First-principles data

K2P2S6 [Immm]
functional: r2SCAN
r2SCAN band gap before spin-orbit correction: 1.92 eV

C4H12N6O3 [P-1]
functional: r2SCAN
r2SCAN band gap before spin-orbit correction: 3.73 eV

Cs3BaCa2Cl9 [P-3m1]
functional: r2SCAN
r2SCAN band gap before spin-orbit correction: 5.86 eV

CePdCl6 [P-1]
functional: r2SCAN
r2SCAN band gap before spin-orbit correction: 0.67 eV